Simulation summary

Q: What does r2SCAN+rVV10 give for Cu-site Ta in chalcopyrite CGSe (I-42d, No. 122) (substituted fraction x = 1/8)?
A: The net spin magnetization integrated over the cell is 0.074 Bohr magnetons and the largest single-site spin moment (m_max) is 0.063 Bohr magnetons.

Task: estimate the r²SCAN result for MgZn5S5Se (Cm).
Answer: computed largest Eg near the Fermi energy 2.590 eV and computed highest occupied to lowest unoccupied eigenvalue gap 2.590 eV

Task: estimate the DFT-LDA result for a (1 0 0) slab of tetragonal SrCo2Ga2 (I4/mmm, No. 139) (4.1 Å slab).
Answer: density of states within about 0.2 eV of the Fermi energy 1.110 states/eV per atom and largest single-site spin moment (m_max) 1.052 Bohr magnetons

Q: What does r²SCAN give for Al-site Zn in hexagonal LaCo4Al (P-6m2, No. 187) (substituted fraction x = 1/6)?
A: The energy of substitution is 0.48 eV.

Task: estimate the HSEsol result for a neutral Al-on-Fe antisite in LuFe4Al8 (I4/mmm) (26-atom cell).
Answer: density of states within about 0.4 eV of the Fermi energy 0.304 states/eV per atom, degree of spin polarisation around EF -27.02 %, net spin magnetization integrated over the cell 14.49 Bohr magnetons and largest single-site spin moment (m_max) 2.595 Bohr magnetons

Q: What does GGA-PBEsol give for neutral O in an interstitial position in monoclinic Ni5Ga6 (C2/m, No. 12) (33-atom host supercell, Ni-rich regime) (remark: doubtful: it relaxed to a cell whose proportions differ from the given one's by over 8%)?
A: The E_form is 0.21 eV.

Q: What does r²SCAN give for a neutral Au vacancy in PtPd9Au2 (P4/mmm) (24-atom cell)?
A: The density of states within about 0.4 eV of the Fermi energy is 1.448 states/eV per atom.

Q: What does r2SCAN+D4 give for a (11-20) slab of rhombohedral BaCa2Mg2In2 (R-3m, No. 166) (12.7 Å slab)?
A: The electron work function is 3.37 eV.

Q: What does AM05 give for tetragonal Fe3Co4 (I4/mmm, No. 139)?
A: The density of states within about 0.2 eV of the Fermi energy is 0.683 states/eV per atom, the degree of spin polarisation around EF is -58.69 % and the largest single-site spin moment (m_max) is 2.663 Bohr magnetons.

Task: estimate the r2SCAN+SOC result for the (100) surface of HfVGe (P4/nmm) (3.7 Å film).
Answer: density of states within about 0.2 eV of the Fermi energy 1.070 states/eV per atom

Task: estimate the r²SCAN result for monoclinic MoCu5 (P2/m, No. 10).
Answer: average volume per atom 12.3 A^3/atom

Task: estimate the HISS result for the (010) surface of BaAgBiSe3 (P21/m) (6.4 Å film).
Answer: conduction band minimum below the vacuum level 3.41 eV